Calculated properties

- TaRhAl2 (P4/mmm), (110) surface, 4.1 Å film: DFT-HSE06 work function Φ 4.32 eV
- RbTlCdSe2 (C2/m), substitutional arsenic impurity at the selenium site (AsSe) (3-fold site), 1/12 substitution: r2SCAN+D4 total magnetization of the cell 1 μ_B, maximum site-projected spin moment 0.362 μ_B
- WAl4 (Cm), substitutional tin impurity at the tungsten site (SnW) (11-fold site), 1/6 substitution: DFT-r2SCAN DOS within ~0.4 eV of E_F 0.263 states/eV per atom
- MgScZr (P4/nmm): PET-OMat-S (machine-learned potential) shear modulus (VRH average) 25.01 GPa, polycrystalline Young's modulus (Hill) 64.95 GPa, elastic tensor component C11 92.39 GPa, elastic tensor component C12 24.02 GPa, elastic tensor component C13 47.13 GPa, elastic tensor component C33 63.04 GPa
- TiSnS4(001) slab (P21/c), film thickness 12.2 Å: DFT-r2SCAN E_vac − E_VBM 5.60 eV
- Ta3Al2C (P4132), substitutional germanium impurity at the carbon site (GeC), 1/4 substitution: DFT-r2SCAN ΔE_sub 3.40 eV
- Zn3NiO4 (Cmmm): DFT-r2SCAN (remark: not the ground state) net spin moment 0.25 Bohr magnetons per atom
- MoInO4(010) slab (Cmmm), film thickness 6.8 Å: GAM (remark: doubtful: it includes the strain energy of another functional's geometry) specific surface energy 0.41 J m-2
- Sc2SbBi (Pbcm): PET-OMat-S (machine-learned potential) E_f -0.78 eV per atom
- In6P3AsSb2 (Pm), substitutional selenium impurity at the phosphorus site (SeP) (site 2 of 3), 1/6 substitution: r2SCAN+D4 calculated occupied-unoccupied gap 0.000 eV
- In6GaSn2(100) slab (C2/m), film thickness 18.6 Å: BEEF-vdW (remark: doubtful: it includes the strain energy of another functional's geometry) specific surface energy 0.40 J m-2
- Ag3AuSn (Cm): DFT-r2SCAN DOS within ~0.4 eV of E_F 0.261 states/eV per atom, shear modulus (VRH average) 13.22 GPa, polycrystalline Young's modulus (Hill) 37.64 GPa, ν (Hill average) 0.424, longitudinal acoustic velocity (polycrystalline average) 2.960 km s⁻¹, shear sound speed (polycrystalline) 1.075 km s⁻¹
- Rh2Al3 (P-3m1), (0001) surface, 10.2 Å film: HISS work function Φ 4.51 eV
- ScTe2(100) slab (Immm), film thickness 11.7 Å: HISS work function Φ 5.19 eV
- BaAgCrTe3 (P21/m), substitutional rubidium impurity at the barium site (RbBa), 1/4 substitution: DFT-PBEsol (remark: doubtful: the moment doesn't fit the electron count, so bands are partly filled on this k-mesh) total magnetization of the cell 11.59 μ_B, maximum site-projected spin moment 3.077 μ_B
- Ca2MgRuO6 (C2/m), substitutional lithium impurity at the magnesium site (LiMg), 1/4 substitution: SevenNet-0 (machine-learned potential) ΔE_sub 2.51 eV
- InGaAl3Sb5 (R3m): DFT-HSE06 calculated lowest direct bandgap 0.804 eV
- Nb4N5 (I4/m), Hf substituting for Nb, 25% Hf: LDA (VWN) DOS within ~0.4 eV of E_F 0.231 states/eV per atom
- Mo4ReS9Te (Cm), freestanding sheet, 2-layer-thick film: HSE06+D3(BJ) maximum site-projected spin moment 0.592 μ_B
- NbIr3(10-10) slab (P63/mmc), film thickness 9.6 Å: PET-OMat-S (machine-learned potential) specific surface energy 2.71 J m-2
- ferroelectric LiNbO3 (R3c), substitutional ruthenium impurity at the niobium site (RuNb), 1/8 substitution: DFT-r2SCAN unit cell dimension a 5.125 angstrom, c-axis length 13.82 angstrom, mean dopant–neighbour distance over the 6 closest atoms 1.963 angstrom, relative variation of the volume per atom -0.952 %
- Ti2NbAl3 (Cmmm), neutral aluminum on the niobium site (AlNb), supercell of 36 atoms: DFT-r2SCAN DOS within ~0.4 eV of E_F 0.607 states/eV per atom
- ZrPtSi(10-10) slab (P-62m), film thickness 3.8 Å: DFT-r2SCAN average nearest-neighbour interatomic distance 2.550 angstrom, film thickness (nucleus to nucleus) 2.335 angstrom, minimum nearest-neighbour distance 2.430 angstrom
- CdHg3ZnSe5(100) slab (Imm2), film thickness 8.5 Å: r2SCAN+D4 (remark: doubtful: it includes the strain energy of another functional's geometry) specific surface energy 0.33 J m-2